* Gd,Ce-codoped t-HfO2 (P42/nmc) with 12.5% Gd and 6.25% Ce on the cation sublattice and 3.12% of O sites vacant for charge compensation, σ = 0, single SQS configuration, Hf26Gd4Ce2O62: DFT-LDA (remark: the same calculation in r2SCAN+rVV10 missed its lab check; the tetragonal cell is distorted, and is tetragonal only on average) average low-frequency dielectric constant at constant strain 30.1, smallest principal static relative permittivity, strain-clamped 25.9, middle principal static relative permittivity at fixed strain 27.9, largest principal static ε_r at constant strain 36.5
* MoSi2(10-11) surface reaction MoOBr3* → MoOBr2* + Br* (hexagonal crystal structure, Si-terminated slab): rev-vdW-DF2 (remark: this method missed its lab check; the surface itself rearranges; no saddle, as the path falls straight to the products; the top lies below the separated reactants or products) maximum energy along the proposed reaction path, relative to the adsorbed reactant -0.07 eV
* low-density amorphous InGaZnO4 (5.24 g/cm³), Ga atom (bonded to 5 O; 3.98 Å from the defect) at an O vacancy holding one H (charge +1; as H on metal; the missing O was bonded to 1 Ga and 2 Zn; nearest metals Ga at 1.6 Å, Zn at 2.0 Å, Zn at 2.1 Å, Zn at 3.4 Å and Ga at 3.6 Å): r2SCAN meta-GGA (remark: such values missed their lab check; a learned potential made the glass) C_Q(⁷¹Ga) 10.8 MHz, EFG asymmetry parameter η 0.78
* monoclinic HfO2(001) film on an amorphous SiO2 substrate, O vacancy with 2 La in place of 2 Hf beside it (charge +2; 1.0 Å into the monoclinic HfO2 from the interface; nearest its centre are La at 1.7 Å, La at 1.8 Å and O at 2.1 Å) in a stack: PBEsol on HSE06 geometries (remark: atoms' shifts narrowly missed their lab check; one small model of the interface) O 1s ΔBE due to the defect (initial state, single atom, r = 3.0 Å from the defect centre) 1.07 eV, O 1s ΔBE due to the defect (initial state, single atom, r = 3.1 Å from the defect centre) 3.66 eV, Si 2p ΔBE due to the defect (initial state, single atom, r = 3.1 Å from the defect centre) 0.66 eV, defect-induced initial-state O 1s binding-energy shift for one atom 3.3 Å from the defect center (lower-valued of 2 site types at that distance) 0.43 eV, initial-state O 1s BE shift due to the defect for the atom with the higher of 2 distinct values 3.3 Å from its center 0.67 eV, Si 2p ΔBE due to the defect (initial state, single atom, r = 3.5 Å from the defect centre) 0.74 eV
* gallium nitride, Sn_Ga, charge state +1, free-carrier scattering neglected, defect concentration 1 × 10²⁰ cm⁻³: PBEsol (partly with r2SCAN force constants) + T-matrix and Boltzmann transport (remark: the same calculation in r2SCAN missed its lab check on dopants that give free carriers; the defect's scattering is probably a little low) κ_lat perpendicular to c at 300 K 153 W/(m·K), κ_L ∥ c at 300 K 150 W/(m·K)
* rutile TiO2 with 2 Ti replaced by Al and 1 oxygen vacancy in a supercell of 8 formula units, coherent (101) epitaxy on SnO2, most stable of the configurations tested, P1, ideal rutile setting, single-domain state at 0 K, strain held fixed: r2SCAN+rVV10 with PBEsol's Born charges and ε∞ (remark: this method missed its lab check; the cell is polar, so this may be a frozen ferroelectric's response; r2SCAN+rVV10 missed a lab check of how strain shifts anatase's soft mode; undoped rutile TiO2 comes out much too soft) through-thickness polarization induced by a 1 MV/cm field (polarity with the stronger response) 7.66 μC/cm², energy stored per unit volume at a through-thickness field of 1 MV/cm of the softer polarity 3.99 J/cm³
* [MoO2(H2PO4)2(OH)(H2O)]⁻(aq), distorted octahedral, singlet, ligand bound by 2 phosphoryl O, protonated at phosphoryl O ×4; ligand, in any protonation state: phosphate: ωB97M-V/SMD//B3LYP-D4 with no outer waters HOMO eigenvalue -10.744 eV, E(LUMO) (may correspond to a diffuse state) -0.060 eV, ΔE_solv (continuum model) -341.7 kJ mol⁻¹, μ about the COM 19.94 D
* Mo(CO)6(ads) on H-precovered Mo(110) with an H areal density of 4.6 × 10^14 cm⁻², supercell area of 1.75 nm²: rev-vdW-DF2 shortest Mo(adsorbate)–Mo(surface) bond length 2.71 Å, shortest adsorbate-to-substrate C–Mo bond distance 2.03 Å, shortest adsorbate-to-substrate O–Mo bond distance 2.13 Å, longest Mo-C bond length in the adsorbate 2.54 Å, longest C-O bond length in the adsorbate 1.36 Å